- Cr8BC3 (space group C2): r2SCAN average distance from B to its 10 nearest neighbors 2.152 Å, average distance from C to its 10 nearest neighbors 2.137 Å